Simulation summary

Task: estimate the r2SCAN result for Cu2ZnSnS4 (Pmn21) (at 300 K).
Answer: cubic force at classical thermal amplitudes (% of harmonic) 22, percentage of the inverse lifetime of heat-carrying phonons due to four-phonon collisions 17 and percentage contribution of tunneling to thermal conductivity 2

Task: estimate the r2SCAN+U result for TbFeO3 (Pnma) (at 300 K).
Answer: cubic force at classical thermal amplitudes (% of harmonic) 14, percentage of the inverse lifetime of heat-carrying phonons due to four-phonon collisions 9 and percentage contribution of tunneling to thermal conductivity 8

Q: What does r2SCAN+U give for ZnFe(PO4)2 (P21/m) (at 300 K)?
A: The cubic force at classical thermal amplitudes (% of harmonic) is 16, the percentage of the inverse lifetime of heat-carrying phonons due to four-phonon collisions is 13 and the percentage contribution of tunneling to thermal conductivity is 11.

Task: estimate the r2SCAN result for AuGeS (Pmn21) (at 600 K).
Answer: cubic force at classical thermal amplitudes (% of harmonic) 30, percentage of the inverse lifetime of heat-carrying phonons due to four-phonon collisions 16 and percentage contribution of tunneling to thermal conductivity 8

Q: What does r2SCAN+U give for rhombohedral Fe2(SeO4)3 (iron(III) selenate) (R-3, rhombohedral) (evaluated at temperature T = 300 K)?
A: The cubic force at classical thermal amplitudes (% of harmonic) is 16, the percentage of the inverse lifetime of heat-carrying phonons due to four-phonon collisions is 37 and the percentage contribution of tunneling to thermal conductivity is 43.

Q: What does r2SCAN give for monoclinic W2HoLiO8 (P2/c, monoclinic) (evaluated at temperature T = 300 K)?
A: The cubic force at classical thermal amplitudes (% of harmonic) is 14, the percentage of the inverse lifetime of heat-carrying phonons due to four-phonon collisions is 14 and the percentage contribution of tunneling to thermal conductivity is 31.

Task: estimate the r2SCAN result for orthorhombic ScGd3O6 (Cmc21, orthorhombic) (evaluated at temperature T = 300 K).
Answer: cubic force at classical thermal amplitudes (% of harmonic) 15, percentage of the inverse lifetime of heat-carrying phonons due to four-phonon collisions 7 and percentage contribution of tunneling to thermal conductivity 10

Task: estimate the r2SCAN result for monoclinic FeCa2N2 (C2/m, monoclinic) (evaluated at temperature T = 300 K).
Answer: cubic force at classical thermal amplitudes (% of harmonic) 18, percentage of the inverse lifetime of heat-carrying phonons due to four-phonon collisions 5 and percentage contribution of tunneling to thermal conductivity 3

Q: What does r2SCAN give for monoclinic SnNa2TeO6 (P21/c, monoclinic) (evaluated at temperature T = 300 K)?
A: The cubic force at classical thermal amplitudes (% of harmonic) is 15, the percentage of the inverse lifetime of heat-carrying phonons due to four-phonon collisions is 14 and the percentage contribution of tunneling to thermal conductivity is 9.

Task: estimate the r2SCAN result for tetragonal Nb4N5 (I4/m, tetragonal) (evaluated at temperature T = 300 K).
Answer: cubic force at classical thermal amplitudes (% of harmonic) 14, percentage of the inverse lifetime of heat-carrying phonons due to four-phonon collisions 8 and percentage contribution of tunneling to thermal conductivity 1

Task: estimate the r2SCAN result for yavapaiite-type BaGeP2O8 (C2/m, monoclinic) (evaluated at temperature T = 300 K).
Answer: cubic force at classical thermal amplitudes (% of harmonic) 13, percentage of the inverse lifetime of heat-carrying phonons due to four-phonon collisions 17 and percentage contribution of tunneling to thermal conductivity 7

Task: estimate the r2SCAN result for rhombohedral YInB2O6 (R-3, rhombohedral) (evaluated at temperature T = 300 K).
Answer: cubic force at classical thermal amplitudes (% of harmonic) 14, percentage of the inverse lifetime of heat-carrying phonons due to four-phonon collisions 5 and percentage contribution of tunneling to thermal conductivity 3

Task: estimate the r2SCAN+rVV10 result for In2GeTe (I-42d) (at 300 K).
Answer: cubic force at classical thermal amplitudes (% of harmonic) 20, percentage of the inverse lifetime of heat-carrying phonons due to four-phonon collisions 23 and percentage contribution of tunneling to thermal conductivity 2

Q: What does r2SCAN+rVV10 give for C14H12Co3N2O12 (P-1) (at 300 K)?
A: The cubic force at classical thermal amplitudes (% of harmonic) is 13, the percentage of the inverse lifetime of heat-carrying phonons due to four-phonon collisions is 23 and the percentage contribution of tunneling to thermal conductivity is 25.

Q: What does r2SCAN+rVV10 give for rhombohedral LaCaAsTe (R3m, rhombohedral) (evaluated at temperature T = 600 K)?
A: The cubic force at classical thermal amplitudes (% of harmonic) is 25, the percentage of the inverse lifetime of heat-carrying phonons due to four-phonon collisions is 13 and the percentage contribution of tunneling to thermal conductivity is 3.

Task: estimate the r2SCAN result for orthorhombic IrPTe (Pbca, orthorhombic) (evaluated at temperature T = 300 K).
Answer: cubic force at classical thermal amplitudes (% of harmonic) 10, percentage of the inverse lifetime of heat-carrying phonons due to four-phonon collisions 5 and percentage contribution of tunneling to thermal conductivity 0.00

Q: What does r2SCAN give for monoclinic NbCaSi2O7 (C2, monoclinic) (evaluated at temperature T = 300 K)?
A: The cubic force at classical thermal amplitudes (% of harmonic) is 14, the percentage of the inverse lifetime of heat-carrying phonons due to four-phonon collisions is 14 and the percentage contribution of tunneling to thermal conductivity is 10.

Task: estimate the r2SCAN+U result for tetragonal WCrBiO6 (P42nm, tetragonal) (evaluated at temperature T = 600 K).
Answer: cubic force at classical thermal amplitudes (% of harmonic) 20, percentage of the inverse lifetime of heat-carrying phonons due to four-phonon collisions 19 and percentage contribution of tunneling to thermal conductivity 40

Q: What does r2SCAN give for η-uranium trioxide (evaluated at temperature T = 600 K)?
A: The cubic force at classical thermal amplitudes (% of harmonic) is 22, the percentage of the inverse lifetime of heat-carrying phonons due to four-phonon collisions is 10 and the percentage contribution of tunneling to thermal conductivity is 25.

Task: estimate the r2SCAN result for cubic ZrPtBa2O6 (Fm-3m, cubic) (evaluated at temperature T = 300 K).
Answer: cubic force at classical thermal amplitudes (% of harmonic) 14, percentage of the inverse lifetime of heat-carrying phonons due to four-phonon collisions 5 and percentage contribution of tunneling to thermal conductivity 3

Q: What does r2SCAN+rVV10 give for rhombohedral Ba6N2Te3 (R-3c, rhombohedral) (evaluated at temperature T = 300 K)?
A: The cubic force at classical thermal amplitudes (% of harmonic) is 18, the percentage of the inverse lifetime of heat-carrying phonons due to four-phonon collisions is 8 and the percentage contribution of tunneling to thermal conductivity is 21.

Task: estimate the r2SCAN+rVV10 result for Al2Te5 (I4/m) (at 600 K).
Answer: cubic force at classical thermal amplitudes (% of harmonic) 25, percentage of the inverse lifetime of heat-carrying phonons due to four-phonon collisions 14 and percentage contribution of tunneling to thermal conductivity 5

Q: What does r2SCAN+U give for Ca2MnTaO6 (P21/m) (at 300 K)?
A: The cubic force at classical thermal amplitudes (% of harmonic) is 15, the percentage of the inverse lifetime of heat-carrying phonons due to four-phonon collisions is 6 and the percentage contribution of tunneling to thermal conductivity is 12.

Task: estimate the r2SCAN result for orthorhombic GaNbO4 (gallium niobate) (Pnc2, orthorhombic) (evaluated at temperature T = 600 K).
Answer: cubic force at classical thermal amplitudes (% of harmonic) 19, percentage of the inverse lifetime of heat-carrying phonons due to four-phonon collisions 11 and percentage contribution of tunneling to thermal conductivity 32